Computed values

Within r2SCAN+rVV10, KNbOCl4 in C2, #5 is found to have a calculated band gap of 2.82 eV. PdInGaTe3 in P3m1, #156 was studied in isotropic Eliashberg theory in r2SCAN, where its Tc obtained from the isotropic Eliashberg equations with the r²SCAN functional equals 4.4 K.